Calculations on Hf4Zn5GaAl6 (Cm) (two dopants in close proximity) with SOGGA (remark: doubtful: it includes the strain energy of another functional's geometry) yield an E_int of the pair (< 0 for attraction) of 0.035 eV.
With WC, we obtain for the (010) LuHOSe surface (P2_1/m) (7.8 Å slab) (remark: doubtful: it includes the strain energy of another functional's geometry) a surface energy σ of 0.7 J m⁻².
Calculations on Y2FeRu3As2P2 (C2) with HSE06 yield a formation energy per atom of -0.9 eV/atom.
With r²SCAN+rVV10, we obtain for the P_Ni× defect in HfNi4P2 (P4_2/mnm) (28-site supercell) an average DOS within approximately ±0.4 eV of the Fermi level of 0.548 states/eV per atom.
Calculations on the (101) surface of Zr5RuCo4 (P4/mmm) (9.3 Å film) with r²SCAN yield an average DOS within approximately ±0.2 eV of the Fermi level of 0.613 states/eV per atom, a near-EF spin polarization of 24.06 % and a max. atomic spin moment ms of 1.525 Bohr magnetons.
Calculations on the (010) ordered Zr0.5Ti0.5N surface (C2/m) (7.8 Å slab) with optB88-vdW yield a vacuum work function of 3.4 eV.
Calculations on the Cd_Al defect in GeAl2O4 (Ama2) (substitution level 1/12) with LDA yield a total spin moment ms of the cell of 1 Bohr magnetons and a max. atomic spin moment ms of 0.477 Bohr magnetons.
With PBEsol, we obtain for Rb2LiMnH6 (P-3m1) a B0 of 17 GPa.
With r²SCAN, we obtain for the (110) Mg4Pt5Cu surface (P4/mmm) (8.3 Å slab) (remark: doubtful) an average DOS within approximately ±0.2 eV of the Fermi level of 0.341 states/eV per atom.
Calculations on Sr6ZnBi2 (P-62m) with HSE06 yield a calculated bandgap of 0.0 eV.
Calculations on the (100) VOF surface (P4_12_12) (9.2 Å slab) with PET-OMat-S (machine-learned potential) yield a surface energy σ of 1.1 J m⁻².
With PBEsol, we obtain for the (101) CaLaCo4Ge4 surface (P4/mmm) (7.4 Å slab) a surface energy σ of 1.6 J m⁻².
With LDA, we obtain for the (100) TiCuGeSi surface (P4/nmm) (3.6 Å slab) an average DOS within approximately ±0.2 eV of the Fermi level of 0.476 states/eV per atom.
With HISS, we obtain for the (010) Ca2PtP surface (Amm2) (6.4 Å slab) (remark: doubtful: it includes the strain energy of another functional's geometry) a surface energy σ of 0.9 J m⁻².
With PBEsol, we obtain for Rb5CuSb2 (R-3m) an a of 6.127 Å and a lattice parameter c of 28.55 Å.
With PBEsol, we obtain for the (100) ordered Cd0.5Zn0.5S surface (P-4m2) (17.7 Å slab) a valence band maximum below the vacuum level of 5.9 eV.